| Crystal | Symmetry | System | Theory | Remark | Result |
|---|---|---|---|---|---|
| BaMgTe2O7 | Ama2 | Na substituting for Ba, 1 in 4 | r²SCAN | - | total spin moment per cell 1 μB; largest atomic spin magnetic moment 0.194 μB |
| SnSiGe2 | Pmc21 | (010) surface, 21.3 Å film, hydrogen-capped | vdW-DF2 | doubtful: it includes the strain energy of another functional's geometry | excess energy per unit surface area vs. the bulk and free H2 molecules 0.384 J/m^2 |
| MgMnPd14 | P4/mmm | neutral V_Pd (site 5 of 5), 32-atom supercell, referenced to the pure elements | r²SCAN+rVV10 | doubtful: it includes the strain energy of another functional's geometry | E_form 1.6 eV |
| AgAu6Zr | C2/m | - | r²SCAN+SOC | - | N(E) within ~0.4 eV of EF 0.383 states/eV per atom |
| Co2Ni3 | R-3m | (0001) face, 10.0-Å-thick slab | GGA-PBEsol | - | magnetization M 1.1 Bohr magnetons per atom |
| AuIN2Sr4 | R-3m | Te_I, substitution level 1/4 | GGA-PBEsol | doubtful: the moment doesn't fit the electron count, so bands are partly filled on this k-mesh | total spin moment per cell 0.556 μB; largest atomic spin magnetic moment 0.181 μB |
| IrLaPSi | P4/nmm | Cu_Ir, substitution level 1/8 | r²SCAN | - | N(E) within ~0.4 eV of EF 0.367 states/eV per atom |
| Al2GeNi4Si5 | P1 | - | HSE | - | formation enthalpy -0.4 eV atom⁻¹ |
| Ca2O3Zn | Immm | - | GGA-PBEsol | - | formation enthalpy -2.5 eV atom⁻¹ |
| CuIn2Sn2 | C2/c | neutral V_Cu, supercell of 30 atoms | GGA-PBEsol | - | average outward relaxation of the first-neighbor shell around the defect -0.075 Å; max. displacement of host atoms 0.129 Å |
| ilmenite-type O3SiZn | - | Ta_Zn, substitution level 1/8 | GGA-PBEsol | - | computed width of the largest electronic gap close to EF 3.139 eV; computed energy separation between the highest filled and lowest empty states 0.000 eV |
| CaGeMg | Pnma | (001) face, 16.6-Å-thick slab | HSE | - | average nearest-neighbor distance 2.819 Å; distance between the top and bottom atomic planes of the slab 15.46 Å; shortest interatomic distance 2.663 Å |
| Cu3RuZn4 | P4/mmm | neutral V_Zn, 32-atom supercell, referenced to the pure elements | HSE | doubtful: it includes the strain energy of another functional's geometry | E_form 1.5 eV |
| CoNbP | P31m | neutral V_P (9-fold site), supercell of 27 atoms | HSE | - | N(E) within ~0.4 eV of EF 0.360 states/eV per atom |
| BPt2Sr | P3_212 | C_B, substitution level 1/9 | HSE | - | N(E) within ~0.4 eV of EF 0.292 states/eV per atom |
| Cr2Pt8V | Immm | (001) face, 5.8-Å-thick slab | HSE | - | N(E) within ~0.2 eV of EF 0.383 states/eV per atom; DOS spin polarization near EF 24.21 %; largest atomic spin magnetic moment 3.614 μB |
| t-O2Zr | - | Ga_Zr, substitution level 1/8 | GGA-PBEsol | - | total spin moment per cell 1 μB; largest atomic spin magnetic moment 0.117 μB |
| RuNiAl | Cmcm | (001) surface, 5.7 Å film | GGA-PBEsol | - | average nearest-neighbor distance 2.498 Å; distance between the top and bottom atomic planes of the slab 3.931 Å; shortest interatomic distance 2.435 Å |
| Ta2Mo2CN | P-3m1 | (10-10) surface, 13.4 Å film | r²SCAN+SOC | - | γ_surf 3.1 J/m^2 |
| NiPt2Y3 | P4/mmm | (101) face, 13.0-Å-thick slab | r²SCAN | - | N(E) within ~0.2 eV of EF 0.662 states/eV per atom |
| MoTa3Zn8 | P3m1 | neutral V_Zn (site 2 of 4), 36-atom supercell, referenced to the pure elements | BEEF-vdW | doubtful: it includes the strain energy of another functional's geometry | E_form 1.5 eV |
| ILaTl | P-3m1 | - | GW (G₀W₀@PBEsol) | - | computed Eg (direct) 1.444 eV |
| AlCoTa4 | P4/mcc | (110) face, 8.8-Å-thick slab | HISS | doubtful: it includes the strain energy of another functional's geometry | γ_surf 3.2 J/m^2 |
| Al2CoCuRu2 | P4/mmm | (110) face, 4.1-Å-thick slab | GGA-PBEsol | - | γ_surf 2.3 J/m^2 |